{"formula": "gaseous ZnCl(NSi2H6)", "case": "name: chloro(disilylamido)zinc", "xc": "binary-encounter-Bethe (BEB) theory on Hartree-Fock orbitals with an ωB97M-V threshold", "remark": "this method missed its lab check", "peak total electron-impact ionization cross section [Å²]": 15.1}
{"formula": "gaseous Te(NH2)2", "case": "name: diamidotellurium", "xc": "binary-encounter-Bethe (BEB) theory on Hartree-Fock orbitals with an ωB97M-V threshold", "remark": "this method missed its lab check", "peak total electron-impact ionization cross section [Å²]": 10.1}
{"formula": "gaseous Si(SiMe3)F3", "case": "name: trifluoro(trimethylsilyl)silane", "xc": "binary-encounter-Bethe (BEB) theory on Hartree-Fock orbitals with an ωB97M-V threshold", "remark": "this method missed its lab check", "peak total electron-impact ionization cross section [Å²]": 15.9}
{"formula": "gaseous CH2SiMe3", "case": "name: trimethylsilylmethyl radical", "xc": "binary-encounter-Bethe (BEB) theory on G0W0 levels//ωB97X-D3(BJ)", "remark": "this method missed its lab check", "peak total electron-impact ionization cross section [Å²]": 16.2}
{"formula": "gaseous Si(iBu)Cl2", "case": "name: dichloro(isobutyl)silicon", "xc": "binary-encounter-Bethe (BEB) theory on G0W0 levels//ωB97X-D3(BJ)", "remark": "this method missed its lab check", "peak total electron-impact ionization cross section [Å²]": 21.6}
{"formula": "gaseous SnCl2(NHMe2)", "case": "name: dichloro(dimethylamine)tin", "xc": "binary-encounter-Bethe (BEB) theory on Hartree-Fock orbitals with an ωB97M-V threshold", "remark": "this method missed its lab check", "peak total electron-impact ionization cross section [Å²]": 17.9}
{"formula": "gaseous BMe2Br", "case": "name: bromodimethylborane", "xc": "binary-encounter-Bethe (BEB) theory on Hartree-Fock orbitals with an ωB97M-V threshold", "remark": "this method missed its lab check", "peak total electron-impact ionization cross section [Å²]": 11.5}
{"formula": "gaseous Si(NH2)", "case": "name: amidosilicon", "xc": "binary-encounter-Bethe (BEB) theory on G0W0 levels//ωB97X-D3(BJ)", "remark": "this method missed its lab check", "peak total electron-impact ionization cross section [Å²]": 6.95}